MACE-MPA-0 (machine-learned potential) run on Cd₂Hg₂SeTe₃ (No. 156) (remark: without LO-TO splitting) finished: highest optical phonon frequency at Γ = 164 1/cm